First-principles data

Compound; Case; Theory; Remark; Infrared intensity (per cell, field normal to the surface) [km/mol]
α-cristobalite SiO2(101) with 4.9 single silanols per nm²; "band of the rock of CH3 bonded to Si (the 3rd highest in wavenumber of 3 such; one mode per cell) at the reacting site before the step O-SiMe3* + [AlMe2(OiPr)]2 → O-Al2Me3(OiPr)2* + SiMe4 (earlier: SiMe3(NMe2) binds at O-H and loses NMe2 as HNMe2), 1.6 nm² cell"; rev-vdW-DF2; "not checked against measurements; less sure, as it couples to atoms that were held"; 0.2